Simulation summary

crystal; system; method; remark; result
a free-standing (112) film of 8 cation layers cut from tetragonal (P42/nmc) ZrO2; indexed on a 3.6 × 3.6 × 5.2 Å cell, with 1 H2O taken up on each face per 37 Å² cell; LDA on r2SCAN+rVV10 geometries; "the same calculation in r2SCAN+rVV10 missed its lab check; the bare film is only metastable; it may have no barrier to the lower form; only metastable"; energy change from the bare film (per H2O taken up, negative if favorable) -2.468 eV
cubic In₂O₃; Si_In–Mo_In pair, charge +2, spin 1, on the In site with 6 O at a mean 2.19 Å and the In site with 6 O at a mean 2.19 Å, about C1 symmetry, nucleus: Mo with 6 O at 1.92 to 2.27 Å, part of the defect and with the most spin; HSE06; "transition-metal guests' couplings missed their lab check; the orbital term is left out, and may be large"; "principal ⁹⁵Mo hyperfine value (smallest in size) 58.8 MHz; principal ⁹⁵Mo hyperfine value (middle in size) 88.0 MHz; principal ⁹⁵Mo hyperfine value (largest in size) 98.7 MHz; core-polarization part of the isotropic ⁹⁵Mo hyperfine coupling 17.8 MHz"
monoclinic HfO₂; W_Hf–C_O pair, charge -1, spin 1/2, on the O site with 4 Hf at a mean 2.20 Å, about C1 symmetry, nucleus: O with 1 W at 2.00 Å and 2 Hf at 2.05 to 2.12 Å, 2.0 Å from the atom with the most spin; r2SCAN on HSE06 geometries; -; "quadrupole coupling eQVzz/h of ¹⁷O -2.26 MHz; net spin on the atom (in its Voronoi cell) 0.060 electrons"
polar orthorhombic (Pca21) Hf0.75Zr0.25O2 with Sr on 6.25% of the cation sites and compensating vacancies on 3.12% of the O sites; stress-free, one quasi-random Hf23Zr7Sr2O62 cell, uniform polarization reversal through the tetragonal structure; HSE06 on r2SCAN+rVV10 geometries; "not checked against measurements; the tetragonal structure is distorted"; switching barrier 61.1 meV per formula unit